a 3-atom platinum nucleus on the clean RuAl(110) surface (unreacted with the surface) was studied in PBEsol (remark: the same calculation in r2SCAN+rVV10 missed its lab check), where its flat-lying to heaped or upright conversion energy equals 1.89 eV. an adsorbed tungsten cluster of 3 atoms on graphene (unreacted with the surface) was studied in PBEsol (remark: the same calculation in r2SCAN+rVV10 missed its lab check), where its flat-lying to heaped or upright conversion energy equals -0.16 eV. a 5-atom palladium nucleus on the clean TiC(100) surface (unreacted with the surface) was studied in r2SCAN+rVV10 (remark: this method missed its lab check), where its flat-lying to heaped or upright conversion energy equals 0.21 eV. Within rev-vdW-DF2, Rh_2 on β-Si3N4(10-10) (4.5 NH2 nm⁻² and 4.5 NH nm⁻²) (unreacted with the surface) (remark: the same calculation in r2SCAN+rVV10 missed its lab check; may include a change of the surface itself; an atom lies within the surface) is found to have a flat-lying to heaped or upright conversion energy of -0.25 eV.